Crystal	Theory	Remark	Thermochemical onset at 0 K [eV]
the gas-phase dissociative electron attachment e⁻ + InHEt2 → InEt2⁻ + H	PBE0-D3(BJ)//ωB97X-D3(BJ)	not checked against measurements	1.66